Computed values

Crystal & Symmetry & Case & Method & Theoretical band gap [eV] \\
\hline
intermetallic YAg₂Al & #194 & at the lattice parameters of YPd₂Al & HSEsol+SOC & 0.00 \\